{"compound": "4H-SiC", "space_group": "P63mc", "system": "As on Si's site next to Cl on C's site, 4H polytype, charge +2, Cs symmetry", "method": "RPBE at r2SCAN's lattice", "mean distance from Cl to 3 Si neighbours (for the defect's Cl) [Å]": 2.251}